1. SnGeO$_4$ in P$\bar{4}$2$_1$m, No. 113: MACE-MPA-0 (machine-learned potential) energy per atom referenced to the Cmmm atomic arrangement -7.571 meV per atom
2. W2TeO9 in Imma, Imma order with 67% unlike pairs: GGA-PBE energy per atom referenced to the Cmmm atomic arrangement -11.08 meV per atom
3. NbW in Pm$\bar{3}$m, No. 221: AM05 (remark: doubtful: it includes the strain energy of another functional's geometry) energy per atom referenced to the Cmmm atomic arrangement 9.464 meV per atom
4. LaSc3N4 in Cmmm, P-1 order: GGA-PBEsol (remark: doubtful: it includes the strain energy of another functional's geometry) energy per atom referenced to the Cmmm atomic arrangement -0.001 meV per atom
5. Na$_3$RbF$_4$ in Cmmm, No. 65, Imma site ordering, fraction of unlike pairs = 42%: SevenNet-0 (machine-learned potential) energy per atom referenced to the Cmmm atomic arrangement 0.000 meV per atom
6. Mg3ZnF8 in Immm: WC (remark: doubtful: it includes the strain energy of another functional's geometry) energy per atom referenced to the Cmmm atomic arrangement 0.102 meV per atom
7. TiNb in I4$_1$/amd, No. 141: GGA-PBE (remark: doubtful: it includes the strain energy of another functional's geometry) energy per atom referenced to the Cmmm atomic arrangement 0.205 meV per atom
8. MgZnO$_2$ in C2/m, No. 12: PBE+D3(BJ) energy per atom referenced to the Cmmm atomic arrangement -1.547 meV per atom